ordered Mg0.4Zn0.6O (Imm2, No. 44) / DFT (LDA) / calculated band gap Eg 1.32 eV [experimental value: Mg0.4Zn0.6O (alloy, wurtzite, P63mc): optical gap = 4.35 eV (film, 298 K, direct-gap plot, excitonic edge, barrier layer, optical transmittance)]
La2RhTe (R-3m, No. 166) / PET-OMat-S (machine-learned potential) / formation enthalpy -1.12 eV per atom
Cs2CaH2F2 (I4/mmm, No. 139), at a pressure of 2 GPa / optB88-vdW / lowest zone-centre optic mode frequency (negative when imaginary) 60.02 cm-1
LiMg2Ir3Ni3Ga3 (Imm2, No. 44) / PET-OMat-S (machine-learned potential) / average volume per atom 13.4 Å^3/atom
Zr2TaNb5Se12 (P1) / MACE-MPA-0+D3(BJ) (machine-learned potential) / average volume per atom 23.0 Å^3/atom
Cd4SSe2Te (R3m), +1% biaxial strain in the (10-10) plane / BEEF-vdW / ΔE vs. the undeformed cell 0.865 meV/atom / average in-plane stress (σxx + σyy)/2 (tensile > 0) 0.588 GPa
Ga2Al3P2Sb3 (R3m, No. 160) / hybrid DFT (HSE06) / lowest zone-centre optic mode frequency (negative when imaginary) 39.09 cm-1
Sn7PbO12 (P1, No. 1) / DFT (r2SCAN) / average volume per atom 14.4 Å^3/atom
MgZrN2 (R-3m, No. 166) / DFT (r2SCAN) (remark: without LO-TO splitting) / highest optical phonon frequency at Γ 642 cm-1
bismuth sulfochloride (P21/m, No. 11) / r2SCAN+D3(BJ) / lowest zone-centre optic mode frequency (negative when imaginary) 35.17 cm-1
Si2SSe3 (C2), on the lattice of Ge2SSe3 / DFT (LDA) / calculated lowest direct bandgap 2.217 eV
CsRhTe2 (R-3m) / LAK / average volume per atom 32.9 Å^3/atom
PrSF (P4/nmm, No. 129) / DFT (r2SCAN) / magnetic moment 0.67 μB/atom
RaP2O6 (P-31m, No. 162) / hybrid DFT (HSE06) / calculated band gap Eg 5.98 eV
Ba2PtGa (R3m, No. 160) / DFT (PBEsol) (remark: doubtful) / Fermi velocity averaged over the Fermi surface 2.581 10⁵ m/s
MgLa3O (Pm-3m, No. 221) / vdW-DF2 (remark: doubtful) / density of states within about 0.2 eV of the Fermi energy 0.796 states/eV per atom
Na2LiInBr2Cl4 (P1, No. 1), +1.6% axial strain in the [100] direction / DFT (LDA) / average volume per atom 24.6 Å^3/atom
Mg6IrPd2 (P-3m1) / DFT (r2SCAN) / average volume per atom 17.1 Å^3/atom
Sr2La2NaLiS2Se4 (Amm2) / DFT (r2SCAN) / hole effective mass mh* harmonically averaged over directions 1.078 m_0 / highest zone-center phonon frequency of the computed cell 419.5 cm-1
Bi2Pd (Fm-3m, No. 225) / WC+SOC / density of states within about 0.2 eV of the Fermi energy 0.373 states/eV per atom / Fermi velocity averaged over the Fermi surface 6.605 10⁵ m/s
Fe6AlGaSi4 (I4/mmm, No. 139) / TPSS (remark: doubtful: it includes the strain energy of another functional's geometry) / ΔE_mix vs. P4/mmm Fe3AlSi2 and P4/mmm Fe3GaSi2 -0.940 meV/atom
CsRbNaAlH6 (F-43m, No. 216), biaxially strained by -0.5% in the (001) plane / DFT (PBEsol) / ε(0) 8.6
α-iron disilicide / RPA@PBEsol (remark: doubtful: it includes the strain energy of another functional's geometry) / formation enthalpy -0.25 eV per atom [experimental value: formation enthalpy = -77.8 kJ/mol, or -0.269 eV/atom (tetragonal)]
Sn2GeSi7 (R3m) / hybrid DFT (HSE06) / calculated lowest direct bandgap 0.784 eV / hole effective mass mh* harmonically averaged over directions 0.176 m_0
copper metasilicate (Pmma, No. 51), biaxially strained by -0.5% in the (001) plane / r2SCAN+D3(BJ) (remark: not the ground state) / magnetic moment 0.20 μB/atom
Ti3Ru2Ga (P4/mmm), on the lattice of Ti3Fe2Ga / DFT (PBEsol) / density of states within about 0.2 eV of the Fermi energy 0.418 states/eV per atom
LaCo3Pd2 (Cmmm, No. 65), under uniaxial strain of -3% in the [010] direction, other dimensions fixed / MACE-MPA-0 (machine-learned potential) (remark: without LO-TO splitting) / highest optical phonon frequency at Γ 246 cm-1
B3N2As (C222, No. 21), lattice fixed to that of B3N2P / HSEsol / calculated lowest direct bandgap 1.446 eV
SnSi4C (Imm2, No. 44), at a pressure of 8 GPa / HISS / calculated band gap Eg 0.00 eV
SrFe2O6 (P-31m, No. 162) / AM05 (remark: not the ground state) / magnetic moment 0.66 μB/atom
Ca2MgGa3 (R-3m, No. 166), lattice fixed to that of Ca2MgAl3 / vdW-DF3-opt1 / density of states within about 0.2 eV of the Fermi energy 0.491 states/eV per atom
TiSi5C6 (P3m1) / mTASK / electron effective mass m* 0.53 m_0